| crystal | space group | theory | result |
|---|---|---|---|
| Au3Zr2 | I4/mmm, No. 139 | r²SCAN | imaginary dielectric function ε2 (interband only) at 3 eV 14; imaginary dielectric function ε2 (interband only) at 5 eV 12 |
| ZnCu2Sc3 | P-3m1, No. 164 | r²SCAN | L* 68; a* (CIELAB colour) 6; CIELAB b* 2; C* value in CIELAB color space 6 |
| La4NiCu3 | Pm | r²SCAN | mean Bader charge on lanthanum atoms 1.10 e; mean Bader charge on nickel atoms -1.22 e; mean Bader charge on copper atoms -1.06 e |
| FeSr3LiO6 | R-3c, No. 167 | r²SCAN+U | energy separation to the next valence band of the same spin 0.00 eV |